Computed values

Calculations on a Ga atom (bonded to 4 O; 3.42 Å from the defect) at interstitial H (charge -1; as H on metal; nearest metals Ga at 1.6 Å, In at 2.7 Å, Ga at 2.7 Å, Ga at 2.9 Å and Zn at 2.9 Å) in a-InGaZnO4 at a low density of 5.24 g/cm³ with LAK on r²SCAN geometries (remark: such values missed their lab check; a learned potential made the glass; usually not the lowest form at this charge) yield a C_Q(⁷¹Ga) of -7.4 MHz.